r2SCAN molecular dynamics run on initially bare TiN(100), then modified (added H: 5.6 per nm²), recoil ejection of NH2 from the surface, kick along the outward normal to the group NH2 as a whole, which has 2 N-Ti bonds to the surface and whose N lies 0.71 Å below the highest atom, 0.71 nm² cell at 0 K, one trajectory after a recoil of 4.055 eV finished: force on the NH2 group directed back towards the surface at 8 fs = 2.62 eV/Å, force on the NH2 group directed back towards the surface at 16.95 fs = 2.46 eV/Å, force on the NH2 group directed back towards the surface at 30.45 fs = 1.59 eV/Å, force on the NH2 group directed back towards the surface at 48.45 fs = 0.49 eV/Å, force on the NH2 group directed back towards the surface at 70.95 fs = 0.16 eV/Å
HSE06 run on monoclinic HfO2 [P21/c], N_O–N_O center, 3-fold Hf-coordinated O site (mean distance 2.08 Å) and 3-fold Hf-coordinated O site (mean distance 2.08 Å), total magnetic moment 2 μB for q = +2 and 1 μB for q = +1 (remark: the spin is unsure; such values missed their lab check) finished: structural relaxation energy of the q = +2 state from the atomic positions of the q = +1 state = 1.28 eV, S (q = +2, from the q = +1 geometry) = 32, effective vibrational energy ħΩ of the charge +2 state along the +2/+1 configuration coordinate = 35 meV, structural relaxation energy of the q = +1 state from the atomic positions of the q = +2 state = 1.24 eV, S (q = +1, from the q = +2 geometry) = 31, effective vibrational energy ħΩ of the charge +1 state along the +2/+1 configuration coordinate = 34 meV
r2SCAN+rVV10 run on isolated slab with 5 metal-atom layers built from bulk antipolar Pbca ZrO2 in the (211) orientation, indexed with a = 10.1 Å, b = 5.3 Å, c = 5.1 Å, 4 × (O → 2 F) per 91 Å² surface cell on each side (remark: not checked against measurements) finished: eff. coordination no., cation layer 1 from the surface, avg. of both faces = 6.3, eff. coordination no., cation layer 2 from the surface, avg. of both faces = 6.8, eff. coordination no., cation layer 3 from the surface, avg. of both faces = 6.8
r2SCAN+rVV10 run on a 5-atom Pd cluster on bare TiC(100), unreacted with the surface (remark: this method missed its lab check) finished: energy of the heaped or upright form relative to the flat-lying form = 0.21 eV